Se1 Zn1 [F-43m], γ-line for a rigid shift of 1/6[11-2] on the (111) plane, glide set, 3% normal extension of the slip plane, enthalpy-type fault energy at the fixed normal stress this strain produces
functional: r²SCAN
slip vector magnitude: 2.313 angstrom

Al1 As1 [F-43m], γ-line for a rigid shift of 1/6[11-2] on the (111) plane, glide set, ε_xx = ε_yy = +2% with z along the slip-plane normal
functional: r²SCAN
slip vector magnitude: 2.365 angstrom

HfC [Fm-3m], slip by 1/2[110] on (001)
functional: r²SCAN
slip vector magnitude: 3.282 angstrom

Ga2 O3 [R-3c], γ-line for a rigid shift of 1/3[11-20] on the (0001) plane, glide plane in the 0.59 Å interlayer gap
functional: r²SCAN
slip vector magnitude: 4.986 angstrom

Si2 Ti1 [Fddd], γ-line for a rigid shift of 1/2[1-10] on the (001) plane, interplanar spacing at the slip plane 2.13 Å, lattice parameters b < a < c
functional: r²SCAN
slip vector magnitude: 4.758 angstrom

Ag3Sn [Pmmn], slip by [100] on (010), between atomic planes 2.40 Å apart, axes b < c < a
functional: r²SCAN
slip vector magnitude: 6.031 angstrom

In [I4/mmm], γ-line for a rigid shift of 1/2[11-1] on the (011) plane
functional: r²SCAN
slip vector magnitude: 3.398 angstrom

SiC [P63mc], slip by 1/3[2-1-10] on (0001), 4H polytype, in the shuffle set, with 10×10²⁰ free electrons per cm³
functional: r²SCAN
slip vector magnitude: 3.078 angstrom

NiAl [Pm-3m], slip by 1/2[1-11] on (110), under 3% compressive strain along the plane's normal, counting the work against that constant stress
functional: r²SCAN
slip vector magnitude: 2.480 angstrom

ZnS [F-43m], slip by 1/2[1-10] on (111), in the shuffle set, with 2×10²⁰ free electrons per cm³
functional: r²SCAN
slip vector magnitude: 3.812 angstrom

Te1 Zn1 [F-43m], γ-line for a rigid shift of 1/6[11-2] on the (111) plane, glide set, p-type, free carriers 2×10²⁰ /cm³
functional: r²SCAN
slip vector magnitude: 2.496 angstrom

C [Fd-3m], γ-line for a rigid shift of 1/6[11-2] on the (111) plane, glide set, 2% biaxial compressive strain in the slip plane
functional: r²SCAN
slip vector magnitude: 1.424 angstrom

Be1 O1 [P63mc], γ-line for a rigid shift of 1/3[1-100] on the (0001) plane, glide set, 3% normal extension of the slip plane, enthalpy-type fault energy at the fixed normal stress this strain produces
functional: r²SCAN
slip vector magnitude: 1.554 angstrom

Ni1 Si2 [Fm-3m], [100](001) slip, glide-plane interlayer distance 1.31 Å, compressed 3% perpendicular to the slip plane, enthalpy at that constant normal stress
functional: r²SCAN
slip vector magnitude: 5.386 angstrom

GaAs [F-43m], slip by 1/6[11-2] on (111), in the glide set, with 10×10²⁰ free electrons per cm³
functional: r²SCAN
slip vector magnitude: 2.314 angstrom

Cu [Fm-3m], slip by 1/6[11-2] on (111), beside an intrinsic fault, as in twinning
functional: r²SCAN
slip vector magnitude: 1.460 angstrom

Co1 Si2 [Fm-3m], γ-line for a rigid shift of 1/2[1-10] on the (111) plane, cut at d = 1.49 Å, in-plane biaxial strain ε_∥ = −2% (tension positive)
functional: r²SCAN
slip vector magnitude: 3.684 angstrom

Os [P63/mmc], γ-line for a rigid shift of 1/3[-1-123] on the (11-22) plane
functional: r²SCAN
slip vector magnitude: 5.113 angstrom

AlN [P63mc], slip by 1/3[-12-10] on (10-10), between atomic planes 1.78 Å apart, under 2% tensile biaxial strain in the plane
functional: r²SCAN
slip vector magnitude: 3.169 angstrom